According to PBEsol, NaNCO (R3m, no. 160) (-1.2% biaxial strain parallel to (0001)) has a hole effective mass (harmonic mean over directions) of 2.384 mₑ, a strain energy E$_{s}$ of 0.747 meV per atom and a half-trace of the in-plane stress tensor (compression negative) of -0.492 GPa.